r²SCAN+rVV10 predicts that an adsorbed Mg monomer at a type-B step (triangular microfacet) on Pd(111) (remark: this method missed its lab check on barriers; the slab's magnetism may be an artefact) has a hopping barrier on the upper terrace of 0.099 eV, a hopping barrier along the step's foot of 0.255 eV, a barrier for descending the step by a hop, from its upper edge of 0.613 eV, a Ehrlich-Schwoebel barrier by a hop (descent saddle less terrace saddle) of 0.607 eV, a barrier for descending the step by exchange, from its upper edge of 0.313 eV and a Ehrlich-Schwoebel barrier by exchange (descent saddle less terrace saddle) of 0.307 eV.
RPBE predicts that a single Ti adatom at a B step (with a triangular microfacet) of Cu(111) (remark: the same calculation in r2SCAN+rVV10 missed its lab check on barriers) has a hopping barrier on the upper terrace of 0.024 eV, a hopping barrier along the step's foot of 0.210 eV, a barrier for descending the step by a hop, from its upper edge of 0.733 eV, a Ehrlich-Schwoebel barrier by a hop (descent saddle less terrace saddle) of 0.709 eV, a barrier for descending the step by exchange, from its upper edge of 0.081 eV and a Ehrlich-Schwoebel barrier by exchange (descent saddle less terrace saddle) of 0.057 eV.
GGA-PBEsol predicts that an adsorbed Ta monomer at a type-B step (triangular microfacet) on Hf(0001) (remark: the same calculation in r2SCAN+rVV10 missed its lab check on barriers; the search for paths was incomplete; the adatom is metastable, as it's lower once it enters or rearranges the surface; a saddle lies slightly off the traced path; the saddle is unconfirmed) has a hopping barrier on the upper terrace of 0.046 eV, a Ehrlich-Schwoebel barrier by a hop (descent saddle less terrace saddle) of 1.349 eV and a Ehrlich-Schwoebel barrier by exchange (descent saddle less terrace saddle) of -0.086 eV.
GGA-PBEsol predicts that an isolated Ag adatom at the A-type step (square microfacet) of Re(0001) (remark: the same calculation in r2SCAN+rVV10 missed its lab check on barriers) has a hopping barrier on the upper terrace of 0.116 eV, a hopping barrier along the step's foot of 0.391 eV, a barrier for descending the step by a hop, from its upper edge of 0.303 eV and a Ehrlich-Schwoebel barrier by a hop (descent saddle less terrace saddle) of 0.218 eV.
r²SCAN+rVV10 gives a lone Hf adatom at a step of Ag(100) whose edge runs along a close-packed row (remark: this method missed its lab check on barriers; the adatom is metastable, as it's lower once it enters or rearranges the surface; it may sink or react before it hops) a hopping barrier on the upper terrace of 0.728 eV, a hopping barrier along the step's foot of 0.442 eV, a barrier for descending the step by a hop, from its upper edge of 1.172 eV, a Ehrlich-Schwoebel barrier by a hop (descent saddle less terrace saddle) of 0.625 eV, a barrier for descending the step by exchange, from its upper edge of 0.199 eV and a Ehrlich-Schwoebel barrier by exchange (descent saddle less terrace saddle) of -0.348 eV.
r²SCAN+rVV10 gives a lone Ti adatom at a step of Ir(100) whose edge runs along a close-packed row (remark: this method missed its lab check on barriers) a hopping barrier on the upper terrace of 0.972 eV, a hopping barrier along the step's foot of 0.793 eV, a barrier for descending the step by a hop, from its upper edge of 1.585 eV, a Ehrlich-Schwoebel barrier by a hop (descent saddle less terrace saddle) of 0.832 eV, a barrier for descending the step by exchange, from its upper edge of 1.412 eV and a Ehrlich-Schwoebel barrier by exchange (descent saddle less terrace saddle) of 0.659 eV.
GGA-PBEsol predicts that one adsorbed Al atom at a B-type step (triangular microfacet) of Al(111) with an alternating Al–W step edge (remark: the same calculation in r2SCAN+rVV10 missed its lab check on barriers; the added element's arrangement is assumed) has a hopping barrier on the upper terrace of 0.010 eV, a hopping barrier along the step's foot of 0.978 eV, a barrier for descending the step by a hop, from its upper edge of 0.087 eV and a Ehrlich-Schwoebel barrier by a hop (descent saddle less terrace saddle) of -0.424 eV.